formula & space group & case & functional & remark & surface energy [J/m2] \\
\hline
zinc-blende RuN(331) surface & - & - & r2SCAN & - & 1.13 \\
NiRe(001) surface & P4/mmm, No. 123 & - & r2SCAN & - & 3.16 \\
CaPdBi & Pnma & (201) surface & r2SCAN & - & 0.73 \\
SnMgO$_3$(0001) surface & R3c, No. 161 & - & r2SCAN & may be polar & 1.80 \\
ZnHfN2 & P3m1 & (10-11) surface & r2SCAN & may be polar & 1.71 \\
Co4GaSn3 & R3 & (10-11) surface & r2SCAN & - & 0.91 \\
In$_5$Pt$_{11}$(012) surface & P2/m, No. 10 & - & r2SCAN & - & 1.53 \\
Ag$_3$AsS$_4$(001) surface & I$\bar{4}$2m, No. 121 & - & r2SCAN & may be polar & 0.57 \\